First-principles data

We ran MACE-MPA-0 (machine-learned potential) on Li2NbSe2 (space group P-4m2) (+2.4% biaxial strain parallel to (001), zero out-of-plane strain) (remark: doubtful: it relaxed to a cell whose proportions differ from the given one's by over 8%) and found that its energy relative to the unstrained cell is 5.353 meV/atom and its mean in-plane stress, positive in tension is 1.647 GPa.

When MoO5Zr (space group Pm) (+2% biaxial strain parallel to (010), zero out-of-plane strain) is calculated with MACE-MPA-0 (machine-learned potential), the energy relative to the unstrained cell is 9.103 meV/atom and the mean in-plane stress, positive in tension is 4.460 GPa.

We ran r2SCAN on HgIn (space group R-3m) ((0001)-plane biaxial strain: +1.2%) (remark: doubtful: the k-mesh, or the interpolation on it, may be too coarse) and found that its energy relative to the unstrained cell is 0.732 meV/atom and its mean in-plane stress, positive in tension is 0.341 GPa.

When Pb2ZrTiO6 (space group Pmm2) (-0.5% biaxial strain in the (001) plane) is calculated with PBE, the energy relative to the unstrained cell is 0.265 meV/atom and the mean in-plane stress, positive in tension is -0.480 GPa.

When alpha-caesium lead bromide ([111] axis strained by +1.6%, remaining dimensions unchanged) is calculated with MACE-MPA-0 (machine-learned potential), the energy relative to the unstrained cell is 0.907 meV/atom and the uniaxial stress, positive in tension is 0.413 GPa.

We ran PBEsol on ordered Cs2Hf0.5Zr0.5I6 (space group R-3m) ((10-10)-plane biaxial strain: -2%) and found that its energy relative to the unstrained cell is 2.594 meV/atom and its mean in-plane stress, positive in tension is -0.509 GPa.

We ran PBE+D3 on Bi2Sr2Zn (space group Ibam) (+2.4% uniaxial deformation along [001]) and found that its energy relative to the unstrained cell is 2.939 meV/atom and its uniaxial stress, positive in tension is 1.108 GPa.

When SiC (space group P3m1) (+0.75% biaxial strain in the (0001) plane) is calculated with GFN1-xTB (tight binding), the energy relative to the unstrained cell is 1.927 meV/atom and the mean in-plane stress, positive in tension is 3.599 GPa.

We ran PET-OMat-S (machine-learned potential) on Co11Ti5 (space group P4mm) ((100)-plane biaxial strain: +1.6%) and found that its energy relative to the unstrained cell is 3.262 meV/atom and its mean in-plane stress, positive in tension is 2.698 GPa.

When ordered Hg0.5Zn0.5S0.5Te0.5 (space group Pmm2) ((001)-plane biaxial strain: +0.8%) is calculated with PBE, the energy relative to the unstrained cell is 0.529 meV/atom and the mean in-plane stress, positive in tension is 0.411 GPa.

When thenardite (Na2SO4) (space group Fddd) (+2% uniaxial strain along [100]) is calculated with LDA, the energy relative to the unstrained cell is 1.051 meV/atom and the uniaxial stress, positive in tension is 1.538 GPa.

We ran rev-vdW-DF2 on 2H-molybdenum(IV) telluride (space group P6_3/mmc) ((0001)-plane biaxial strain: +4.5%) and found that its energy relative to the unstrained cell is 43.60 meV/atom and its mean in-plane stress, positive in tension is 5.814 GPa.

We ran PBE+D3(BJ) on elemental sulfur (space group P3_221) ([1-100] axis strained by +3%, remaining dimensions unchanged) and found that its energy relative to the unstrained cell is 0.195 meV/atom and its uniaxial stress, positive in tension is 0.392 GPa.

We ran PET-OMAD-S (machine-learned potential) on Cd2O6SnTi (space group R3) (+2% biaxial strain parallel to (0001), zero out-of-plane strain) and found that its energy relative to the unstrained cell is 11.71 meV/atom and its mean in-plane stress, positive in tension is 7.257 GPa.

We ran PBEsol on PbSb2O6-type CaSb2O6 (space group P-31m) (+1.5% uniaxial strain along [1-100]) and found that its energy relative to the unstrained cell is 1.621 meV/atom and its uniaxial stress, positive in tension is 2.701 GPa.

When ordered Al0.2Sc0.8N (space group R-3m) ((0001)-plane biaxial strain: +1%) is calculated with r2SCAN, the energy relative to the unstrained cell is 3.507 meV/atom and the mean in-plane stress, positive in tension is 5.136 GPa.

When rhombohedral LaAlO3 (space group R-3c) (+1% biaxial strain in the (0001) plane) is calculated with r2SCAN, the energy relative to the unstrained cell is 2.876 meV/atom and the mean in-plane stress, positive in tension is 4.514 GPa.

We ran r2SCAN on anatase-type zirconium(IV) oxide (+2% biaxial strain parallel to (001), zero out-of-plane strain) and found that its energy relative to the unstrained cell is 14.82 meV/atom and its mean in-plane stress, positive in tension is 7.936 GPa.

We ran TPSS on PbSeSnTe (space group R3m) ((0001)-plane biaxial strain: -2.4%) and found that its energy relative to the unstrained cell is 7.600 meV/atom and its mean in-plane stress, positive in tension is -1.612 GPa.

We ran PBEsol on ordered TiSi0.5Ge0.5 (space group Pmmm) ((001)-plane biaxial strain: +0.75%) (remark: doubtful) and found that its energy relative to the unstrained cell is 1.066 meV/atom.

When AgAlMo3Nb3 (space group Pmm2) (+1.2% uniaxial deformation along [010]) is calculated with PET-OMat-S (machine-learned potential), the energy relative to the unstrained cell is 1.563 meV/atom and the uniaxial stress, positive in tension is 2.409 GPa.

We ran PET-MAD-S 1.6 (machine-learned potential) on AsNiPd (space group P-62m) (+3.6% uniaxial deformation along [11-20]) and found that its energy relative to the unstrained cell is 5.336 meV/atom and its uniaxial stress, positive in tension is 3.356 GPa.

When Co2FeMoP2 (space group P-62m) (+3% uniaxial deformation along [0001]) is calculated with SevenNet-0 (machine-learned potential), the energy relative to the unstrained cell is 3.970 meV/atom and the uniaxial stress, positive in tension is 3.826 GPa.

When Co12TaTi3 (space group R-3m) ((0001)-plane biaxial strain: +2.4%) is calculated with EAM (force field), the energy relative to the unstrained cell is 13.42 meV/atom and the mean in-plane stress, positive in tension is 6.778 GPa.

When a nanosheet of gallium monoselenide (in-plane strain: -1.2%, biaxial) is calculated with PBE, the energy relative to the unstrained cell is 2.868 meV/atom and the mean in-plane stress, positive in tension is -1.093 N/m.

We ran PET-OMat-S (machine-learned potential) on beta-MoSi2 (space group P6222) (+2% biaxial strain in the (0001) plane) and found that its energy relative to the unstrained cell is 11.27 meV/atom and its mean in-plane stress, positive in tension is 6.308 GPa.

When GeSeTh (space group I4/mmm) (-1.2% uniaxial deformation along [100]) is calculated with PET-OMat-S (machine-learned potential), the energy relative to the unstrained cell is 1.528 meV/atom and the uniaxial stress, positive in tension is -1.667 GPa.

We ran CHGNet 0.3.0 (machine-learned potential) on ordered Cd0.5Zn0.5S0.5Se0.5 (space group Pmm2) (+3.6% uniaxial deformation along [010]) and found that its energy relative to the unstrained cell is 3.320 meV/atom and its uniaxial stress, positive in tension is 1.088 GPa.

We ran EAM (force field) on Fe9PtPd2 (space group Cmmm) (+1.8% shear strain between [100] and [010]) and found that its energy relative to the unstrained cell is 0.232 meV/atom and its shear stress is 0.331 GPa.

When SbNbN2Cl2 (space group R3m) (+6.75% shear strain between [1-100] and [0001]) is calculated with optB88-vdW, the energy relative to the unstrained cell is 3.656 meV/atom and the shear stress is 1.031 GPa.

We ran PET-OMAD-S (machine-learned potential) on AgAuPd6Sn4 (space group C2/m) (+2% biaxial strain parallel to (001), zero out-of-plane strain) and found that its energy relative to the unstrained cell is 11.23 meV/atom and its mean in-plane stress, positive in tension is 5.072 GPa.

When Ni6Si2Y3 (space group Im-3m) (+1.2% uniaxial deformation along [111]) is calculated with SevenNet-0 (machine-learned potential), the energy relative to the unstrained cell is 1.010 meV/atom and the uniaxial stress, positive in tension is 1.733 GPa.